Computed values

formula; symmetry; case; method; remark; E_f [eV]
Ag7Sn; Fm-3m; neutral tin monovacancy, 32-atom supercell, Sn-rich conditions; PBEsol; -; 1.40
TaW5Mo6; Immm; neutral Mo-on-W antisite (site 2 of 3), 24-atom cell, from the pure elements; r2SCAN; -; 0.01
W2SeTe3; P-3m1; neutral hydrogen interstitial defect, pure-element reservoirs, 48-atom supercell; mBEEF; doubtful: it includes the strain energy of another functional's geometry; 1.00
V2MoB6; P6/mmm; neutral V vacancy, 54-atom cell, from the pure elements; HSE06; doubtful: it includes the strain energy of another functional's geometry; 1.82
Hg2ZnSeTe2; P3m1; neutral mercury monovacancy (next to 1 Se and 3 Te), pure-element reservoirs, 24-atom supercell; SevenNet-l3i5 (machine-learned potential); -; 0.62
Ca2AgCu4As3; P-4m2; neutral calcium monovacancy, pure-element reservoirs, 30-atom supercell; PBEsol; -; 3.30
In2GaSb3; P21; neutral oxygen interstitial defect, pure-element reservoirs, 24-atom supercell; r2SCAN+D3(BJ); doubtful: it includes the strain energy of another functional's geometry; -1.53
LiAcSbH; P3m1; neutral oxygen interstitial defect, pure-element reservoirs, 32-atom supercell; HSE06; doubtful: it includes the strain energy of another functional's geometry; -3.18